At the r2SCAN with spin–orbit coupling + Boltzmann transport with a constant relaxation time level, C14 WBe2 (P63/mmc, hexagonal) (r2SCAN structure) (remark: the same calculation in r2SCAN missed its lab check on Hall coefficients for a constant mean free path; the mean Hall coefficient's sign depends on the scattering that is assumed) shows a weak-field ordinary Hall coefficient at 295 K with the magnetic field along the a axis of -3.50 ×10⁻¹⁰ m³/C, an ordinary Hall coefficient R0 in the low-field limit (T = 295 K, H ∥ c, negative for electrons) of -2.17 ×10⁻¹⁰ m³/C and a directionally averaged low-field Hall coefficient R0 at T = 295 K of -3.06 ×10⁻¹⁰ m³/C.
According to PBEsol + Boltzmann transport with a constant mean free path, SrMgIn3 intermetallic (I-4m2, tetragonal) (r2SCAN structure) (remark: the same calculation in r2SCAN missed its lab check; so anisotropic that a polycrystal's value can lie far from the mean) has a weak-field ordinary Hall coefficient at 295 K with the magnetic field along the a axis of 1.03 ×10⁻¹⁰ m³/C, an ordinary Hall coefficient R0 in the low-field limit (T = 295 K, H ∥ c, negative for electrons) of -2.12 ×10⁻¹⁰ m³/C and a directionally averaged low-field Hall coefficient R0 at T = 295 K of -0.020 ×10⁻¹⁰ m³/C.
At the r2SCAN + Boltzmann transport with a constant relaxation time level, Y2Ru3Ge5 (yttrium ruthenium germanide) (Ibam, orthorhombic) (r2SCAN structure, axes c < a < b) (remark: this method missed its lab check on Hall coefficients for a constant mean free path; the mean Hall coefficient's sign depends on the scattering that is assumed; so anisotropic that a polycrystal's value can lie far from the mean) shows a weak-field ordinary Hall coefficient at 295 K with the magnetic field along the a axis of -1.29 ×10⁻¹⁰ m³/C, a weak-field ordinary Hall coefficient at 295 K with the magnetic field along the b axis of 12.6 ×10⁻¹⁰ m³/C, an ordinary Hall coefficient R0 in the low-field limit (T = 295 K, H ∥ c, negative for electrons) of 11.5 ×10⁻¹⁰ m³/C and a directionally averaged low-field Hall coefficient R0 at T = 295 K of 7.61 ×10⁻¹⁰ m³/C.
At the HSE06 + Boltzmann transport with a constant mean free path level, Pt2Sn3 intermetallic (P63/mmc, hexagonal) (r2SCAN structure) (remark: the same calculation in r2SCAN missed its lab check; so anisotropic that a polycrystal's value can lie far from the mean) shows a weak-field ordinary Hall coefficient at 295 K with the magnetic field along the a axis of 0.224 ×10⁻¹⁰ m³/C, an ordinary Hall coefficient R0 in the low-field limit (T = 295 K, H ∥ c, negative for electrons) of 1.07 ×10⁻¹⁰ m³/C and a directionally averaged low-field Hall coefficient R0 at T = 295 K of 0.506 ×10⁻¹⁰ m³/C.
According to r2SCAN + Boltzmann transport with a constant mean free path, Zr5Sb4 (P63/mcm) (r2SCAN structure) (remark: this method missed its lab check; the mean Hall coefficient's sign depends on the scattering that is assumed; the bands' parts of the mean Hall coefficient nearly cancel, so unequal scattering could change even its sign; so anisotropic that a polycrystal's value can lie far from the mean) has a weak-field ordinary Hall coefficient at 295 K with the magnetic field along the a axis of -5.70 ×10⁻¹⁰ m³/C, an ordinary Hall coefficient R0 in the low-field limit (T = 295 K, H ∥ c, negative for electrons) of 16.3 ×10⁻¹⁰ m³/C and a directionally averaged low-field Hall coefficient R0 at T = 295 K of 1.64 ×10⁻¹⁰ m³/C.
At the HSE06 + Boltzmann transport with a constant mean free path level, ZrBr (R-3m) (r2SCAN structure) (remark: the same calculation in r2SCAN missed its lab check; without dispersion, so weakly bound layers or chains may lie too far apart; its Fermi surface is small, so slight doping could change this greatly; it has a gap, or nearly one, in some functional, so may be no metal; the mean Hall coefficient's sign depends on the scattering that is assumed; so anisotropic that a polycrystal's value can lie far from the mean; numerically unsure, as it hardly conducts in one direction) shows a weak-field ordinary Hall coefficient at 295 K with the magnetic field along the a axis of -329 ×10⁻¹⁰ m³/C, an ordinary Hall coefficient R0 in the low-field limit (T = 295 K, H ∥ c, negative for electrons) of 337 ×10⁻¹⁰ m³/C and a directionally averaged low-field Hall coefficient R0 at T = 295 K of -107 ×10⁻¹⁰ m³/C.
At the HSE06 + Boltzmann transport with a constant mean free path level, LuCoC2 (Amm2) (r2SCAN structure, axes a < b < c) (remark: the same calculation in r2SCAN missed its lab check; a component's sign depends on the scattering that is assumed; so anisotropic that a polycrystal's value can lie far from the mean) shows a weak-field ordinary Hall coefficient at 295 K with the magnetic field along the a axis of 10.3 ×10⁻¹⁰ m³/C, a weak-field ordinary Hall coefficient at 295 K with the magnetic field along the b axis of 0.358 ×10⁻¹⁰ m³/C, an ordinary Hall coefficient R0 in the low-field limit (T = 295 K, H ∥ c, negative for electrons) of -13.8 ×10⁻¹⁰ m³/C and a directionally averaged low-field Hall coefficient R0 at T = 295 K of -1.03 ×10⁻¹⁰ m³/C.
At the LAK + Boltzmann transport with a constant relaxation time level, Mg2Pb intermetallic (Pnma, orthorhombic) (r2SCAN structure, axes b < a < c) (remark: the same calculation in r2SCAN missed its lab check on Hall coefficients for a constant mean free path; a component's sign depends on the scattering that is assumed) shows a weak-field ordinary Hall coefficient at 295 K with the magnetic field along the a axis of -3.12 ×10⁻¹⁰ m³/C, a weak-field ordinary Hall coefficient at 295 K with the magnetic field along the b axis of -15.1 ×10⁻¹⁰ m³/C, an ordinary Hall coefficient R0 in the low-field limit (T = 295 K, H ∥ c, negative for electrons) of -4.81 ×10⁻¹⁰ m³/C and a directionally averaged low-field Hall coefficient R0 at T = 295 K of -7.69 ×10⁻¹⁰ m³/C.
At the PBEsol + Boltzmann transport with a constant mean free path level, Lu2CoGa8 intermetallic (P4/mmm, tetragonal) (r2SCAN structure) (remark: the same calculation in r2SCAN missed its lab check; so anisotropic that a polycrystal's value can lie far from the mean) shows a weak-field ordinary Hall coefficient at 295 K with the magnetic field along the a axis of -2.26 ×10⁻¹⁰ m³/C, an ordinary Hall coefficient R0 in the low-field limit (T = 295 K, H ∥ c, negative for electrons) of -3.34 ×10⁻¹⁰ m³/C and a directionally averaged low-field Hall coefficient R0 at T = 295 K of -2.62 ×10⁻¹⁰ m³/C.
According to LAK + Boltzmann transport with a constant mean free path, SrAu2Ge2 (strontium gold germanide) (I4/mmm, tetragonal) (r2SCAN structure) (remark: the same calculation in r2SCAN missed its lab check) has a weak-field ordinary Hall coefficient at 295 K with the magnetic field along the a axis of 1.33 ×10⁻¹⁰ m³/C, an ordinary Hall coefficient R0 in the low-field limit (T = 295 K, H ∥ c, negative for electrons) of -2.44 ×10⁻¹⁰ m³/C and a directionally averaged low-field Hall coefficient R0 at T = 295 K of 0.074 ×10⁻¹⁰ m³/C.
According to r2SCAN + Boltzmann transport with a constant mean free path, Lu5Ni2In4 intermetallic (Pbam, orthorhombic) (r2SCAN structure, axes c < a < b) (remark: this method missed its lab check; so anisotropic that a polycrystal's value can lie far from the mean) has a weak-field ordinary Hall coefficient at 295 K with the magnetic field along the a axis of -2.44 ×10⁻¹⁰ m³/C, a weak-field ordinary Hall coefficient at 295 K with the magnetic field along the b axis of 0.758 ×10⁻¹⁰ m³/C, an ordinary Hall coefficient R0 in the low-field limit (T = 295 K, H ∥ c, negative for electrons) of -8.48 ×10⁻¹⁰ m³/C and a directionally averaged low-field Hall coefficient R0 at T = 295 K of -3.39 ×10⁻¹⁰ m³/C.
According to r2SCAN + Boltzmann transport with a constant mean free path, BaCdGe (barium cadmium germanide) (P63/mmc, hexagonal) (r2SCAN structure) (remark: this method missed its lab check; its Fermi surface is small, so slight doping could change this greatly; the mean Hall coefficient's sign depends on the scattering that is assumed; the bands' parts of the mean Hall coefficient nearly cancel, so unequal scattering could change even its sign; so anisotropic that a polycrystal's value can lie far from the mean) has a weak-field ordinary Hall coefficient at 295 K with the magnetic field along the a axis of -96.0 ×10⁻¹⁰ m³/C, an ordinary Hall coefficient R0 in the low-field limit (T = 295 K, H ∥ c, negative for electrons) of 57.0 ×10⁻¹⁰ m³/C and a directionally averaged low-field Hall coefficient R0 at T = 295 K of -45.0 ×10⁻¹⁰ m³/C.
At the PBEsol + Boltzmann transport with a constant mean free path level, BaTaSe3 (barium tantalum selenide) (P63/mmc, hexagonal) (r2SCAN structure) (remark: the same calculation in r2SCAN missed its lab check; without dispersion, so weakly bound layers or chains may lie too far apart; so anisotropic that a polycrystal's value can lie far from the mean) shows a weak-field ordinary Hall coefficient at 295 K with the magnetic field along the a axis of -7.74 ×10⁻¹⁰ m³/C, an ordinary Hall coefficient R0 in the low-field limit (T = 295 K, H ∥ c, negative for electrons) of -32.5 ×10⁻¹⁰ m³/C and a directionally averaged low-field Hall coefficient R0 at T = 295 K of -16.0 ×10⁻¹⁰ m³/C.
At the LAK + Boltzmann transport with a constant mean free path level, HfIrGe (hafnium iridium germanide) (Pnma, orthorhombic) (r2SCAN structure, axes b < a < c) (remark: the same calculation in r2SCAN missed its lab check; the mean Hall coefficient's sign depends on the scattering that is assumed) shows a weak-field ordinary Hall coefficient at 295 K with the magnetic field along the a axis of -1.72 ×10⁻¹⁰ m³/C, a weak-field ordinary Hall coefficient at 295 K with the magnetic field along the b axis of 1.18 ×10⁻¹⁰ m³/C, an ordinary Hall coefficient R0 in the low-field limit (T = 295 K, H ∥ c, negative for electrons) of 0.791 ×10⁻¹⁰ m³/C and a directionally averaged low-field Hall coefficient R0 at T = 295 K of 0.083 ×10⁻¹⁰ m³/C.
At the r2SCAN with spin–orbit coupling + Boltzmann transport with a constant mean free path level, Re2SbO6 (C2/c, monoclinic) (r2SCAN structure, axes b < c < a) (remark: the same calculation in r2SCAN missed its lab check; so anisotropic that a polycrystal's value can lie far from the mean) shows a directionally averaged low-field Hall coefficient R0 at T = 295 K of -5.01 ×10⁻¹⁰ m³/C.
At the PBEsol + Boltzmann transport with a constant mean free path level, LuMo6S8 (R-3) (r2SCAN structure) (remark: the same calculation in r2SCAN missed its lab check; so anisotropic that a polycrystal's value can lie far from the mean) shows a weak-field ordinary Hall coefficient at 295 K with the magnetic field along the a axis of 10.7 ×10⁻¹⁰ m³/C, an ordinary Hall coefficient R0 in the low-field limit (T = 295 K, H ∥ c, negative for electrons) of 33.6 ×10⁻¹⁰ m³/C and a directionally averaged low-field Hall coefficient R0 at T = 295 K of 18.3 ×10⁻¹⁰ m³/C.